Within PBEsol, a (10-10) film of ZrGe (about 10 Å thick, with Si for the outermost Ge) (remark: doubtful) is found to have a density of states within about 0.2 eV of the Fermi level of 0.312 states/eV per atom.